Simulation summary

AgCl6Cs2Lu (space group Fm-3m, cubic), neutral Lu vacancy (V_{Lu}), 40-atom supercell, elemental reference states
functional: DFT-PBEsol
remark: doubtful
defect formation energy: 9.07 eV

La3Pt7Ag2 (space group C2/m), neutral Pt vacancy (7-fold site), 36-atom cell, from the pure elements
functional: SOGGA
remark: doubtful: it includes the strain energy of another functional's geometry
defect formation energy: 2.38 eV

Ge3Si2 (space group I4_1/amd, tetragonal), neutral Si-on-Ge antisite defect (Si_{Ge}) (next to 4 Ge), germanium-rich, 30 atoms/cell
functional: DFT-HSE06
remark: doubtful: it includes the strain energy of another functional's geometry
defect formation energy: -0.01 eV

InMnS3Ti (space group Cmcm, orthorhombic), neutral Mn-on-Ti antisite defect (Mn_{Ti}), 36-atom supercell, elemental reference states
functional: DFT-PBEsol
remark: not the ground state
defect formation energy: 2.52 eV

BaSrPt (space group P3m1), neutral Ba vacancy, 27-atom cell, from the pure elements
functional: r2SCAN+SOC
remark: doubtful: it includes the strain energy of another functional's geometry
defect formation energy: 2.62 eV

As2S4Sr (space group P1, triclinic), neutral S vacancy (V_{S}) (site 3 of 4), 35-atom supercell, elemental reference states
functional: DFT-r2SCAN
defect formation energy: 0.72 eV

AgInTe2 (space group P-4m2), neutral Te vacancy, 32-atom cell, from the pure elements
functional: DFT (LDA)
defect formation energy: 2.18 eV

CHf2Zn (space group R-3m, rhombohedral), neutral Hf vacancy (V_{Hf}), 28-atom supercell, elemental reference states
functional: DFT (LDA)
remark: doubtful: it includes the strain energy of another functional's geometry
defect formation energy: 5.58 eV